DFT results

1. single S atom adsorbed on Re(0001): r2SCAN+rVV10 distance to the nearest Re atom (at its lowest site) 2.37 Å, height above the clean surface's outermost atom (at its lowest site) 1.73 Å, Bader charge (at its lowest site) -0.71 e, magnitude of its Hirshfeld spin moment (at its lowest site) 0.00 μB, energy in the hcp hollow less that in the fcc hollow -0.163 eV